aqueous conversion of [BiF5]²⁻ (square pyramidal, singlet) to [BiF5(H2O)2]²⁻ (pentagonal bipyramidal, singlet), water in the balanced reaction taken as liquid; ωB97M-V/SMD//B3LYP-D4 with 12 explicit outer waters and a learned potential's vibrations (remark: not checked against measurements; unsure by about 10 kJ/mol); standard Gibbs energy change at 25 °C: 22.0 kJ/mol
gas-phase oxidative addition of H2O to Rh(CH2CHCH2)(CO)2 to form RhH(CH2CHCH2)(OH)(CO)2; ωB97M-V//ωB97X-D3(BJ); Eckart tunneling factor at the highest transition state (100 °C): 2.4; Eckart tunneling factor at the highest transition state (200 °C): 1.7; Eckart tunneling factor at the highest transition state (300 °C): 1.4; Eckart tunneling factor at the highest transition state (400 °C): 1.3
δ-TaN, after r2SCAN structural relaxation; r2SCAN + Boltzmann transport with a constant mean free path (remark: not checked against measurements; the lattice has imaginary phonons at 295 K in one or more functionals); transverse orbital magnetoresistance Δρ/ρ (averaged over three axes, with field times mean free path at 100 T nm): 1.6 %; transverse orbital magnetoresistance Δρ/ρ (averaged over three axes, with field times mean free path at 1000 T nm): 26 %; longitudinal orbital magnetoresistance Δρ/ρ (averaged over three axes, with field times mean free path at 100 T nm): 0.37 %; longitudinal orbital magnetoresistance Δρ/ρ (averaged over three axes, with field times mean free path at 1000 T nm): 6.4 %
gaseous Ru(acac)(CO), name: (acetylacetonato)(carbonyl)ruthenium; binary-encounter-Bethe (BEB) theory on Hartree-Fock orbitals with an ωB97M-V threshold (remark: not checked against measurements; Hartree-Fock's electronic state may differ from DFT's); total electron-impact ionization cross section at 50 eV: 19.8 Å²; total electron-impact ionization cross section at 70 eV: 21.6 Å²; total electron-impact ionization cross section at 100 eV: 21.6 Å²; total electron-impact ionization cross section at 200 eV: 18.0 Å²; total electron-impact ionization cross section at 500 eV: 10.9 Å²; total electron-impact ionization cross section at 1000 eV: 6.74 Å²
HfSi2 in Cmcm, orthorhombic, Si_i defect; r2SCAN + transition-state theory with r2SCAN vibrations (remark: this method missed its lab check on diffusion in compounds); log10 of the defect's own diffusion coefficient in cm²/s at 300 °C (along a): -8.9
Si(100)-(2×1), with one H on each dimer atom, etch step (*Si)2(*SiH)SiF + HF(g) + HF(g) → (*Si)2SiF2 + *SiH2 + HF(g) (HF breaking the Si-Si dimer bond, with a second HF as the proton's relay), 1.18 nm² cell; transition-state theory on HSE06-D3(BJ)//r2SCAN+rVV10 (remark: r2SCAN+rVV10 missed its lab check on barriers); log10 of the rate constant of crossing the barrier in s⁻¹ (from the adsorbed state, 25 °C): -12.2; log10 of the rate constant of crossing the barrier in s⁻¹ (from the adsorbed state, 250 °C): -2.0; log10 of the rate constant of crossing the barrier in s⁻¹ (from the adsorbed state, 600 °C): 3.4
restructured clean β-Ga2O3(010) after a surface uptake of 15.3 HF nm⁻², removal of one surface atom as H2O(g), 1.37 nm² slab cell; RPBE//r2SCAN+rVV10 (remark: not checked against measurements; a rebuilt layer, which a real surface needn't reach; an upper bound); removal energy (at the easiest site found, with any ligands taken from the surface): 0.52 eV
fragmentation of adsorbed Ta(CH3O)3 into Ta(CH3O)2 and CH3O adspecies on Si-terminated TaSi2(10-12); rev-vdW-DF2 (remark: this method puts whole depositions too far uphill; the surface itself rearranges); reaction energy (each species adsorbed separately): -0.31 eV
InGaZnO4 in the amorphous state, Ga atom (bonded to 4 O and 1 H; to 4 O without the defect; 2.14 Å from the defect) at interstitial H (charge -1; as H on metal; nearest metals In at 1.9 Å, Zn at 2.1 Å, Ga at 2.1 Å, Zn at 2.3 Å and In at 3.1 Å); DFT-r2SCAN (remark: such values missed their lab check; a learned potential made the glass; usually not the lowest form at this charge); quadrupole coupling C_Q of ⁷¹Ga: 18.4 MHz; field-gradient asymmetry η: 0.52
amorphous HfO2 film on amorphous InGaZn4O7, Ga atom (bonded to 3 O at 1.84 to 1.94 Å and 1 N at 1.86 Å; bonded to the added N; 0.2 Å into the amorphous HfO2 from the interface) at an O vacancy with 2 N in place of 2 O beside it (charge +2; 0.8 Å into the amorphous InGaZn4O7 from the interface) in a stack; HSE06 ΔSCF (remark: atoms' shifts narrowly missed their lab check; one small model of the interface; includes a wider rearrangement of the stack; atoms move off their sites); core-level Ga 2p binding-energy shift (relative to the same atom without the defect): 0.09 eV
dissociation of cyclo[CH2CH2CH2CH2CH2CH2]* into cyclo[CH2CH2CH2CH2CH2CH]* and H* on the Si-terminated (112) surface of tetragonal WSi2; rev-vdW-DF2 (remark: not checked against measurements); reaction energy (each species adsorbed separately): -0.85 eV
amorphous 4:1:1 indium-gallium-zinc oxide, O atom (of a hydroxyl; neighbours Ga at 1.96 Å (which has 4 O), In at 2.28 Å (5 O), In at 2.35 Å (5 O); H at 0.972 Å; 0.97 Å from the defect) at interstitial H (charge +1; as a hydroxyl; nearest metals Ga at 2.4 Å, In at 2.7 Å, In at 2.7 Å, Ga at 2.9 Å and Ga at 3.1 Å); HSE06 ΔSCF on r2SCAN geometries (remark: a learned potential made the glass; without the cell's charged background, about 0.2 eV higher per unit of positive charge); core-level O 1s binding-energy shift (relative to its element's mean in the defect-free film): 2.39 eV
reaction RhI(g) + e⁻ → Rh⁺(g) + I⁻(g) + e⁻; B2GP-PLYP-D3(BJ)//ωB97X-D3(BJ) (remark: not checked against measurements; an atom's spin-orbit lowering may be too small); thermochemical threshold energy at 0 K: 7.13 eV
rs-AlN doped with 4.17 cation% Ti and 4.17 anion% C, cell and ions relaxed to zero stress, single Al46Ti2C2N46 SQS cell; HSE06 on r2SCAN+rVV10 geometries (remark: not checked against measurements); highest filled level relative to the wurtzite phase's (aligned at the anions): 0.85 eV; lowest empty level relative to the wurtzite phase's (aligned at the anions): -0.71 eV
gaseous WCl5(NEtMe)⁺, doublet, cation of: pentachloro(ethylmethylamido)tungsten; ωB97X-D3(BJ) (remark: the ion is at best metastable); shortest W-Cl distance (center to ligand): 2.202 Å; longest W-Cl distance (center to ligand): 2.253 Å; W-N distance: 2.226 Å; smallest Cl-W-Cl angle: 89 degrees; largest Cl-W-Cl angle: 171 degrees; smallest Cl-W-N angle: 82 degrees
pair of neutral He and Pt atoms in vacuum, state: lowest found, energy reference: free atoms; scalar-relativistic LDA (remark: not checked against measurements); interaction energy (0.35 Å apart): 700.4 eV; interaction energy (0.4 Å apart): 492.3 eV; interaction energy (0.45 Å apart): 351.9 eV; interaction energy (0.5 Å apart): 255.3 eV
gaseous SnMe2(OPh), name: dimethyl(phenoxo)tin; ωB97M-V//ωB97X-D3(BJ) (remark: not checked against measurements); adiabatic electron affinity: 2.37 eV
B at a (11-24)[1-100] STGB in hcp Ru, interstitial site, solute coverage 3.1 atoms/nm²; DFT-r2SCAN; shortest B-Ru distance: 2.16 Å; Bader charge of the B solute: -0.16 e; expansion normal to the boundary, relative to the clean one: 0.10 Å
the gas-phase dissociation TaH2 → TaH + H; B2GP-PLYP-D3(BJ)//ωB97X-D3(BJ) (remark: not checked against measurements; a ground state's spin is unsure); bond dissociation energy at 0 K: 2.70 eV
one Mo adatom on unsupported monolayer graphene bearing a divacancy in the 555-777 configuration; r2SCAN+rVV10 (remark: not checked against measurements; the saddle is unconfirmed); barrier to pass through the sheet from where it lands: 3.28 eV
clean W(110), tricarbonyl(cycloheptatriene)molybdenum adsorbed on a full inhibitor layer of acetic acid (bound by AcOH → C2H3O2* + ½ H2; 7.4 per nm²), 1.48 nm² slab cell, gas phase at 10 Pa; transition-state theory on r2SCAN+rVV10 (remark: not checked against measurements; with estimated vibrations); log10 of the equilibrium fractional coverage by the intact molecule, ignoring reactions (250 °C): -8.4
gaseous IrO(EtCp); ωB97X-D3(BJ); dipole moment: 5.54 D
the reaction SiI2N(C(CH3)(NCH(CH3)2))(CH(CH3)2)* → iPr-amd* + SiI2* on Co/Si-terminated CoSi(100), iPr-amd: N,N'-diisopropylacetamidinate; optB88-vdW//rev-vdW-DF2 (remark: the same calculation in rev-vdW-DF2 missed its lab check; the barrier may be too low, as DFT didn't follow the whole path); activation barrier from the adsorbed reactant: 0.33 eV
rutile GeO2, (F_O + V_Ge) complex, charge -2, spin 1/2, about Cs symmetry, nucleus: Ge with 6 O at 1.77 to 1.95 Å, 3.36 Å from the atom with the most spin, mean of 2 alike; r2SCAN on HSE06 geometries; quadrupole coupling eQVzz/h of ⁷³Ge: 43.8 MHz; net spin on the atom (in its Voronoi cell): -0.001 electrons